Pt3BiSe5 [P31m] / DFT-r2SCAN / share of Se p in the states at the Fermi level 58 %
RhZr2Se6 [P-31m] / DFT-r2SCAN / share of Se p in the states at the Fermi level 69 %